First-principles data

Formula, Case, Method, Indium-115 quadrupole coupling constant eQV_zz/h [MHz], Voronoi spin population of the atom [electrons]
bixbyite In₂O₃, "point defect Nᵢ, charge +2, spin 1/2, about C1 symmetry, nucleus: In with 6 O at 2.09 to 2.27 Å, 2.6 Å from the atom with the most spin", DD-PBE0 on HSE06 geometries, 287, 0.004